With r2SCAN with spin–orbit coupling, we obtain for CsAgCu$_{2}$Br$_{4}$ (I222) a valence-band spin splitting Δ$_{v}$ of 2 meV and a conduction-band spin splitting of 0.00 meV.
Calculations on SrTeO3 (R-3) with r2SCAN with spin–orbit coupling yield a valence-band spin splitting Δ$_{v}$ of 0.00 meV, a k-linear spin-splitting coefficient of the valence band of 0.00 eV Å, a conduction-band spin splitting of 0.00 meV and a spin-splitting coefficient α for conduction electrons of 0.00 eV Å.
Calculations on C$_{12}$H$_{8}$N$_{6}$O$_{2}$S (C2/c) with r2SCAN with spin–orbit coupling yield a valence-band spin splitting Δ$_{v}$ of 0.00 meV, a k-linear spin-splitting coefficient of the valence band of 0.00 eV Å, a conduction-band spin splitting of 0.00 meV and a spin-splitting coefficient α for conduction electrons of 0.00 eV Å.
With r2SCAN with spin–orbit coupling, we obtain for K$_{2}$Mg$_{3}$O$_{4}$ (C2/c) a valence-band spin splitting Δ$_{v}$ of 0.00 meV, a k-linear spin-splitting coefficient of the valence band of 0.00 eV Å, a conduction-band spin splitting of 0.00 meV and a spin-splitting coefficient α for conduction electrons of 0.00 eV Å.